Calculated properties

Q: What does r2SCAN+rVV10 give for a t-Hf₀.₅Zr₀.₅O₂ (112) slab in vacuum (P42/nmc, 8 cation layers) (Miller indices referred to a 3.6 × 3.6 × 5.2 Å cell, alternating Hf and Zr planes, 1 HF adsorbed per 37 Å² cell on each surface) (remark: not checked against measurements; it may have no barrier to the lower form; only metastable)?
A: The surface stress along the cell's 5.06 Å edge (positive if tensile) is -1.83 N/m, the surface stress perpendicular to the cell's 5.06 Å edge (positive if tensile) is 2.68 N/m and the magnitude of the shear surface stress along the cell's 5.06 Å edge is 0.68 N/m.

Task: estimate the r2SCAN+rVV10 result for a free-standing (001) film of 4 cation layers cut from polar orthorhombic (Pca21) ZrO2 (polar axis c, with 1 × (OH⁻ added on the positive face and H⁺ added on the negative face) per 27 Å² cell) (remark: not checked against measurements).
Answer: surface stress along the cell's 5.06 Å edge (positive if tensile) 1.79 N/m, surface stress perpendicular to the cell's 5.06 Å edge (positive if tensile) -0.48 N/m and magnitude of the shear surface stress along the cell's 5.06 Å edge 2.37 N/m